Simulation summary

We ran hybrid DFT (HSE06) on YPt2Pd3 in R-3m (remark: doubtful: it includes the strain energy of another functional's geometry) and found that its formation energy is -0.7 eV/atom. We ran rMS-RPBEl on YPd2Si in Pnma (remark: doubtful: it includes the strain energy of another functional's geometry) and found that its formation energy is -1.0 eV/atom. When RhAg2Zn5 in I4/mmm is calculated with PET-MAD-S 1.6 (machine-learned potential), the formation energy is -0.2 eV/atom. When CsBiSTe in R3m is calculated with PET-OMat-S (machine-learned potential), the formation energy is -0.7 eV/atom. When CaMn2Bi2 in P2_1/m is calculated with r2SCAN+rVV10 (remark: not the ground state; doubtful: it includes the strain energy of another functional's geometry), the formation energy is -0.4 eV/atom. When CaPb4TeSe4 in I4/m is calculated with DFT (PBEsol), the formation energy is -0.8 eV/atom. When Ta4Cr3C7 in R3 is calculated with optB86b-vdW (remark: doubtful: it includes the strain energy of another functional's geometry), the formation energy is -0.3 eV/atom. When BaY2SeS2 in C2/m is calculated with DFT (PBEsol), the formation energy is -2.1 eV/atom. We ran r2SCAN+D3(BJ) on a sheet of Hf5SSe8Te in Cm (1 layer) and found that its formation energy is -1.4 eV/atom. When Pb2SnSSe2 in P-3m1 is calculated with MACE-MPA-0 (machine-learned potential), the formation energy is -0.5 eV/atom. When Pb2Sn2Se3Te in Amm2 is calculated with r2SCAN+rVV10+SOC, the formation energy is -0.4 eV/atom. We ran rev-vdW-DF2 on In5Ga3Te2Se4S2 in Pm and found that its formation energy is -0.5 eV/atom. When Sc8C2O in C2/m is calculated with DFT (LDA) (remark: doubtful: it includes the strain energy of another functional's geometry), the formation energy is -0.8 eV/atom. We ran r2SCAN-L on Sc5GeS4 in I4/m (remark: doubtful: it includes the strain energy of another functional's geometry) and found that its formation energy is -1.8 eV/atom. When WRuB4 in P-6m2 is calculated with OFR2 (remark: doubtful: it includes the strain energy of another functional's geometry), the formation energy is -0.3 eV/atom. When Ru7Ir3 in P-6m2 is calculated with BLYP, the formation energy is 0.0 eV/atom. We ran DFT (PBEsol) on Mg4ZnIn5 in P-1 and found that its formation energy is -0.1 eV/atom. When RbBaBr3 in Pmmn is calculated with DFT (r2SCAN), the formation energy is -2.4 eV/atom. When Ca3Mg4 in I4/mmm is calculated with SevenNet-l3i5 (machine-learned potential), the formation energy is 0.0 eV/atom. When CrNi2 in I4/mmm is calculated with hybrid DFT (HSE06) (remark: doubtful: it includes the strain energy of another functional's geometry), the formation energy is 0.6 eV/atom. We ran PET-OMat-S (machine-learned potential) on TiSTe in P2/m (remark: doubtful: it includes the strain energy of another functional's geometry) and found that its formation energy is -1.0 eV/atom. When CaSc2In3 in P4/mmm is calculated with PET-OMAD-S (machine-learned potential), the formation energy is -0.5 eV/atom. We ran DFT (LDA) on Zr5C4N in Immm (remark: doubtful: it includes the strain energy of another functional's geometry) and found that its formation energy is -1.2 eV/atom. When PtNi3Ge4 in Pm is calculated with MACE-MPA-0 (machine-learned potential), the formation energy is -0.3 eV/atom.